Simulation summary

r²SCAN run on amorphous In-Ga-O with In:Ga = 3:1, O atom (bonded to 4 In; 2.70 Å from the defect) at interstitial H (charge -1; as a hydroxyl; nearest metals In at 2.6 Å, In at 2.6 Å, In at 2.9 Å, In at 3.2 Å and In at 3.5 Å) (remark: such values missed their lab check; a learned potential made the glass; metals trap two of the electrons, and in HSE06 such forms are almost never as stable as charge +1) finished: ¹⁷O quadrupolar coupling constant C_Q = 2.69 MHz, asymmetry parameter η of the electric field gradient tensor = 0.69